First-principles data

Within r2SCAN+rVV10, Ag2PTeSe4 (space group P1) is found to have a volume of 25 Å^3/atom.

Within r2SCAN+rVV10, Ag4GeTe4 (space group Cmcm) is found to have a volume of 28 Å^3/atom.